DFT results

r2SCAN on r2SCAN+rVV10 geometries run on Si(100)(2×1) with 0.5 ML NH2 and 0.5 ML H paired on each dimer, with NH2 confined to one side of the row, surface Si atom (bonded to N and 2 Si, and to O of the adsorbate; 1.5 Å below the adsorbate-free surface's top heavy atom) beside reacted acetic acid (inserted into a surface Si-Si bond), surface concentration Γ = 0.85 nm⁻² (remark: other products may be lower) finished: ground-state QTAIM charge of Si = 1.65 e, net Bader charge of the core-ionized silicon atom, core-hole charge included = 0.80 e
r2SCAN on r2SCAN+rVV10 geometries run on α-cristobalite SiO2 (101) with silanol number αOH = 4.9 nm⁻² (single silanols), Si atom (in H3O3Si; bonded to 2 H and O, and to O of the surface) of the adsorbed product of the step O-SiH3* + O3 → O-SiH2(OOOH)* (earlier: SiH3(NiPr2) binds at O-H and loses NiPr2 as HNiPr2), surface concentration Γ = 0.61 nm⁻² (remark: the product may have lower forms) finished: ground-state QTAIM charge of Si = 2.92 e, net Bader charge of the core-ionized silicon atom, core-hole charge included = 2.54 e, gain in QTAIM electron population of the adsorbate due to the core hole (exaggerates the charge transfer) = 0.23